Simulation summary

amorphous InGaZnO4, O atom (bonded to 3 In and 1 Ga at 1.98 to 2.24 Å), defect-free, quenched sample 5 by LAK on r²SCAN geometries (remark: such values missed their lab check; a learned potential made the glass) → ¹⁷O NMR quadrupolar coupling parameter C_Q 1.97 MHz
amorphous Al2O3 with 7.2 OH/nm², MoO2Br2 adsorbed on a full inhibitor layer of acetylacetone (enol) (bound by Hacac + OH* → C5H7O2* + H2O; 3.6 per nm²), less one molecule per cell,, 1.11 nm² cell by transition-state theory on r²SCAN+rVV10 (remark: not checked against measurements; one patch of a glass that a learned potential made; the slab has a lower form; with estimated vibrations) → Arrhenius E_a for molecular desorption at 400 °C 1.06 eV, log10 of the prefactor of molecular desorption in s⁻¹ at 400 °C 17.9, log10 of the first-order rate constant for molecular desorption in s⁻¹ at 250 °C 7.6, log10 of the first-order rate constant for molecular desorption in s⁻¹ at 400 °C 10.0, log10 of the first-order rate constant for molecular desorption in s⁻¹ at 550 °C 11.4
reaction Rh(acac)3* + H* → Rh(acac)2* + Hacac* on Rh(111) precovered with 7.6 H per nm², 1.57 nm² cell, Hacac: acetylacetone (enol), acac: acetylacetonate by optB88-vdW//rev-vdW-DF2 (remark: the same calculation in rev-vdW-DF2 missed its lab check on clean surfaces' barriers; the barrier may be too high, as the path starts above the reactants' lowest state; DFT didn't follow the whole path; the clean surface's cell may differ in width; the clean surface's value is doubtful) → transition-state energy relative to that on the clean surface, both referenced to the gas phase 0.53 eV
a free-standing (10-10) film of 2 cation layers cut from wurtzite (P63mc) GaN, bare by r²SCAN+rVV10 (remark: not checked against measurements; the film left that phase as it relaxed, and what it became depends on the search) → cation-plane spacing d(1–2), numbered from the outermost plane, mean of top and bottom 2.620 Å
aqueous-phase Sn–O bond scission via O-attack of NH2OH on the SnO2 model cluster Sn(OH)3-OSn(OH)3, 3 further explicit waters, etchant at 1 mol/L, a path on which the metal first binds the new group by ωB97M-V/C-PCM//B3LYP-D4 (remark: this method missed its lab check; includes the metal's uptake of water; the metal may hold too few waters; forms with a further bridge, which can be much lower, were left out) → Gibbs free energy of the third intermediate (bond intact, new non-water ligand on the metal) relative to the separated reactants at 25 °C -52.2 kJ mol⁻¹, Gibbs free energy of the product complex relative to the separated reactants at 25 °C -48.4 kJ mol⁻¹
freestanding (001)-oriented tetragonal HfO2 (P42/nmc) thin film with a thickness of 2 cation layers, indexed on a 3.6 × 3.6 × 5.2 Å cell, with 2 × (O replaced by 2 F) on each face per 25 Å² cell by LDA on r²SCAN+rVV10 geometries (remark: not checked against measurements; the film left that phase as it relaxed, and what it became depends on the search) → slab excess energy over the bulk crystal and isolated HF and H2O at 0 K, divided by the combined area of both faces -1.490 J m-2, excess energy over the bulk monoclinic (P21/c) polymorph and free HF and H2O molecules at 0 K -1067.8 meV per cation, vacuum-level difference ΔE_vac between the two sides (absolute value) 0.00 eV
dissociative electron ionisation of an isolated AsOCl3 molecule giving neutral AsCl3, O⁺ and 2 outgoing electrons by r²SCAN-D4//ωB97X-D3(BJ) (remark: not checked against measurements) → thermochemical threshold at 0 K 16.76 eV
gas-phase reaction Be(NEt2)2 → Be(NEt2) + NEt2 by PBE0-D3(BJ) → R(Be-N_LG) in the reactant, LG = leaving group 1.515 Å, total Wiberg-Mayer bond index to the leaving ligand 0.52, inverse compliance constant of the breaking bond 419 N/m, q_Bader(leaving ligand) in the reactant -0.85 e, electronic dissociation energy to unrelaxed fragments 427 kJ mol⁻¹